| crystal | space group | functional | result |
|---|---|---|---|
| Al₅Ba₄CaIn | P6̄m2, no. 187 | DFT-r2SCAN | reflection dip wavelength λ_dip 460 nm; reflectance at the dip minimum 45 % |
| O₈PuRb₃V₂ | P3̄m1, no. 164 | DFT-r2SCAN | first-neighbor distance r(V–O) 1.65 angstrom; first-neighbor distance r(Pu–O) 2.33 angstrom; first-neighbor distance r(Rb–O) 2.72 angstrom |
| AuNaTe | P6₃/mmc, no. 194 | r2SCAN+rVV10 | ε2^inter(0.5 eV) 16; ε2^inter(0.75 eV) 11; ε2^inter(1 eV) 7.0; ε2^inter(1.25 eV) 5.6; ε2^inter(1.5 eV) 4.8; ε2^inter(2 eV) 4.2 |
| InS₂Ti | P3m1, no. 156 | r2SCAN+rVV10 | magnitude of the Ti quadrupole coupling constant 12.6 MHz; highest pure quadrupole resonance frequency of titanium 2.69 MHz |
| MoO₄Sn | Cmmm, no. 65 | DFT-r2SCAN | logarithmic derivative of the magnetic moment with respect to volume 0.35; hydrostatic bulk modulus 219 GPa |
| AsBiPd₃ | Immm, no. 71 | DFT-r2SCAN | formation energy -0.29 eV/atom |
| AgBa₄Zn | P4/mmm, no. 123 | r2SCAN+rVV10 | number of 5p electrons per barium atom in filled states 6.0; barium 5p band centre (filled states only, Fermi level at zero) -14.39 eV; number of 4d electrons per silver atom in filled states 9.9; silver 4d band centre (filled states only, Fermi level at zero) -4.82 eV; number of 3d electrons per zinc atom in filled states 10; zinc 3d band centre (filled states only, Fermi level at zero) -7.16 eV |
| C₁₄H₈Cl₄N₂OS | P1̄, no. 2 | r2SCAN+rVV10 | ⟨V_Bader⟩(C) 9.5 Å3; ⟨V_Bader⟩(H) 5.5 Å3; ⟨V_Bader⟩(O) 18.1 Å3; ⟨V_Bader⟩(N) 13.3 Å3; ⟨V_Bader⟩(S) 30.1 Å3; ⟨V_Bader⟩(Cl) 29.2 Å3 |
| Cs₃F₇W | P4/mbm, no. 127 | r2SCAN+U | formation energy relative to the convex hull 4 meV atom⁻¹; ρ 5.12 g/cm^3 |
| CaF₆Rh | R3̄, no. 148 | r2SCAN shifted to the HSE06 gap | refractive index for 589 nm light polarised normal to the c axis 1.72; refractive index n in the crystallographic c direction at λ = 589 nm 1.80 |
| Zr5CuAl2 | Pbam | DFT-r2SCAN | Zr 4d partial density of states at the Fermi level per eV per Zr atom 1.07; Cu 3d partial density of states at the Fermi level per eV per Cu atom 0.13; Al 3p partial density of states at the Fermi level per eV per Al atom 0.44 |
| Sc₄Sn₃ | I4̄3d, no. 220 | DFT-r2SCAN | number of 3d electrons per scandium atom in filled states 1.8; scandium 3d band centre (filled states only, Fermi level at zero) -1.81 eV; number of 5s electrons per tin atom in filled states 1.4; tin 5s band centre (filled states only, Fermi level at zero) -7.68 eV; number of 5p electrons per tin atom in filled states 3.4; tin 5p band centre (filled states only, Fermi level at zero) -2.33 eV |